With GAM, we obtain for RbNa2CuO2 in I4/mmm (remark: doubtful: it relaxed to a cell whose proportions differ from the given one's by over 8%; without LO-TO splitting) a top zone-centre optical mode of 563 cm^-1.
Calculations on MgCdSTe in P3m1 (+0.5% strain applied along the [0001] axis) with PBEsol+D3(BJ) (remark: without LO-TO splitting) yield a top zone-centre optical mode of 360 cm^-1.
Calculations on Ge2P2Te5 in P-3m1 with rVV10 (remark: without LO-TO splitting) yield a top zone-centre optical mode of 243 cm^-1.
Calculations on MgCu2GeSe3Te in Cm with SevenNet-l3i5 (machine-learned potential) (remark: without LO-TO splitting) yield a top zone-centre optical mode of 271 cm^-1.
With LDA, we obtain for VRh in Pm-3m (remark: without LO-TO splitting) a top zone-centre optical mode of 146 cm^-1.
With PBEsol, we obtain for BaSn2O3 in C2/c (sheared by +2.25% between the [001] and [010] axes) (remark: without LO-TO splitting) a top zone-centre optical mode of 597 cm^-1.
Calculations on BaCd2O3 in P-3m1 with LDA (remark: without LO-TO splitting) yield a top zone-centre optical mode of 455 cm^-1.
With MACE-MPA-0 (machine-learned potential), we obtain for BaSrNi2Ru2Ge4 in C222 (remark: without LO-TO splitting) a top zone-centre optical mode of 241 cm^-1.